DFT results

Crystal, Space group, Method, Result
leiteite As₂O₄Zn, -, r²SCAN+rVV10, percentage lattice strain Δa/a at 1% volume dilatation 0.25; Δb/b (%) per 1% ΔV/V 0.32; Δc/c (%) per 1% ΔV/V 0.42
Cd2Si2AsP3, C2, DFT-r2SCAN, percentage lattice strain Δa/a at 1% volume dilatation 0.36; Δb/b (%) per 1% ΔV/V 0.31; Δc/c (%) per 1% ΔV/V 0.31
I-Cu₂S₄W, "I-42m, No. 121", r²SCAN+rVV10, percentage lattice strain Δa/a at 1% volume dilatation 0.11; Δc/c (%) per 1% ΔV/V 0.79
AsBiIn₂, "I-42d, No. 122", r²SCAN+rVV10, percentage lattice strain Δa/a at 1% volume dilatation 0.33; Δc/c (%) per 1% ΔV/V 0.33
Ca2HoTaO6, P21/c, DFT-r2SCAN, percentage lattice strain Δa/a at 1% volume dilatation 0.36; Δb/b (%) per 1% ΔV/V 0.27; Δc/c (%) per 1% ΔV/V 0.35
Al₄GaP₅, "Imm2, No. 44", DFT-r2SCAN, percentage lattice strain Δa/a at 1% volume dilatation 0.34; Δb/b (%) per 1% ΔV/V 0.34; Δc/c (%) per 1% ΔV/V 0.32
orthorhombic LaO₄Ta, -, DFT-r2SCAN, percentage lattice strain Δa/a at 1% volume dilatation 0.12; Δb/b (%) per 1% ΔV/V 0.64; Δc/c (%) per 1% ΔV/V 0.23
AgInSe₂, "R-3m, No. 166", DFT-r2SCAN, percentage lattice strain Δa/a at 1% volume dilatation 0.29; Δc/c (%) per 1% ΔV/V 0.42
orthorhombic CoP, -, DFT-r2SCAN, percentage lattice strain Δa/a at 1% volume dilatation 0.31; Δb/b (%) per 1% ΔV/V 0.33; Δc/c (%) per 1% ΔV/V 0.36
FeNbO₄, "C2/m, No. 12", r²SCAN+U, percentage lattice strain Δa/a at 1% volume dilatation 0.37; Δb/b (%) per 1% ΔV/V 0.28; Δc/c (%) per 1% ΔV/V 0.35
trirutile-type NiO₆Ta₂, -, r²SCAN+U, percentage lattice strain Δa/a at 1% volume dilatation 0.39; Δc/c (%) per 1% ΔV/V 0.22
Co₆Ge₆Mg, "P6/mmm, No. 191", DFT-r2SCAN, percentage lattice strain Δa/a at 1% volume dilatation 0.38; Δc/c (%) per 1% ΔV/V 0.25
Mn2SnS4, Cmmm, DFT-r2SCAN, percentage lattice strain Δa/a at 1% volume dilatation 0.45; Δb/b (%) per 1% ΔV/V 0.32; Δc/c (%) per 1% ΔV/V 0.24
Nb₂O₆Sr, "P-31m, No. 162", DFT-r2SCAN, percentage lattice strain Δa/a at 1% volume dilatation 0.13; Δc/c (%) per 1% ΔV/V 0.74
YRh2Ge2, I4/mmm, DFT-r2SCAN, percentage lattice strain Δa/a at 1% volume dilatation 0.34; Δc/c (%) per 1% ΔV/V 0.33
SrIn2P2, P63/mmc, r²SCAN+rVV10, percentage lattice strain Δa/a at 1% volume dilatation 0.33; Δc/c (%) per 1% ΔV/V 0.33
AlPrPt, "Pnma, No. 62", DFT-r2SCAN, percentage lattice strain Δa/a at 1% volume dilatation 0.31; Δb/b (%) per 1% ΔV/V 0.33; Δc/c (%) per 1% ΔV/V 0.36
CrF3, R-3c, r²SCAN+U, percentage lattice strain Δa/a at 1% volume dilatation 0.51; Δc/c (%) per 1% ΔV/V -0.03
AlCo₂Si₂, "P-3m1, No. 164", DFT-r2SCAN, percentage lattice strain Δa/a at 1% volume dilatation 0.37; Δc/c (%) per 1% ΔV/V 0.25
AgPS₄Zn, "I-4, No. 82", DFT-r2SCAN, percentage lattice strain Δa/a at 1% volume dilatation 0.44; Δc/c (%) per 1% ΔV/V 0.12
Ta₆Zn₇, "R-3m, No. 166", DFT-r2SCAN, percentage lattice strain Δa/a at 1% volume dilatation 0.33; Δc/c (%) per 1% ΔV/V 0.34
CTa₂, "Pnma, No. 62", DFT-r2SCAN, percentage lattice strain Δa/a at 1% volume dilatation 0.33; Δb/b (%) per 1% ΔV/V 0.34; Δc/c (%) per 1% ΔV/V 0.33
BaLa₂MnS₅, "I4/mcm, No. 140", DFT-r2SCAN, percentage lattice strain Δa/a at 1% volume dilatation 0.33; Δc/c (%) per 1% ΔV/V 0.34
4Hb-S₂Ta, -, r²SCAN+rVV10, percentage lattice strain Δa/a at 1% volume dilatation 0.11; Δc/c (%) per 1% ΔV/V 0.78
Hf₆N, "P-31m, No. 162", DFT-r2SCAN, percentage lattice strain Δa/a at 1% volume dilatation 0.34; Δc/c (%) per 1% ΔV/V 0.31
BiMnO(PO4), P21/c, r²SCAN+U, percentage lattice strain Δa/a at 1% volume dilatation 0.47; Δb/b (%) per 1% ΔV/V 0.26; Δc/c (%) per 1% ΔV/V 0.27
MoO₂Zn, "R-3m, No. 166", r²SCAN+U, percentage lattice strain Δa/a at 1% volume dilatation 0.53; Δc/c (%) per 1% ΔV/V -0.06
Ca₃O₈Ta₂, "I4₁/a, No. 88", DFT-r2SCAN, percentage lattice strain Δa/a at 1% volume dilatation 0.34; Δc/c (%) per 1% ΔV/V 0.32
GeTe, Pnma, r²SCAN+rVV10, percentage lattice strain Δa/a at 1% volume dilatation 0.38; Δb/b (%) per 1% ΔV/V -0.01; Δc/c (%) per 1% ΔV/V 0.63
wadsleyite (Mg2SiO4), Imma, DFT-r2SCAN, percentage lattice strain Δa/a at 1% volume dilatation 0.29; Δb/b (%) per 1% ΔV/V 0.29; Δc/c (%) per 1% ΔV/V 0.42
Ba₂Cu₂NbNdO₈, "P4/mmm, No. 123", DFT-r2SCAN, percentage lattice strain Δa/a at 1% volume dilatation 0.20; Δc/c (%) per 1% ΔV/V 0.61
R-Nb₂O₅, "C2/m, No. 12", DFT-r2SCAN, percentage lattice strain Δa/a at 1% volume dilatation 0.22; Δb/b (%) per 1% ΔV/V 0.28; Δc/c (%) per 1% ΔV/V 0.50